DFT results

Crystal	Symmetry	Case	Method	Remark	Binding energy of the complex (positive if association is favoured) [eV]
cubic Cu	Fm-3m, #225	pair of substitutional Al and F atoms on the Cu sublattice, 108-site supercell, 4.05 Å apart, on lattice sites 3.57 Å apart, sharing no host neighbours	r²SCAN	this method missed its lab check on indium's pairs in Cu and Ag	0.038